r²SCAN ΔSCF gives the O atom (of those within 4 Å) whose 1s level changes most at an O vacancy holding one H (charge -1; with two electrons trapped on metals) in low-density amorphous InGaZnO4 (5.24 g/cm³) (remark: not checked against measurements; a learned potential made the glass; some sites may ionize in a larger cell; some sites include a lasting rearrangement of the glass; most sites are probably less stable than at charge +1) a 1-standard-deviation spread of the O 1s XPS chemical shift over 30 sites of 0.42 eV.
r²SCAN ΔSCF predicts that the O atom (of those within 4 Å) whose 1s level changes most at an O vacancy holding one H (charge -1; with two electrons trapped on metals) in amorphous oxide with a metal composition of In:Ga:Zn = 1:1:4 (remark: not checked against measurements; a learned potential made the glass; most sites may ionize in a larger cell; some sites include a lasting rearrangement of the glass; most sites are probably less stable than at charge +1) has a 1-standard-deviation spread of the O 1s XPS chemical shift over 22 sites of 0.54 eV.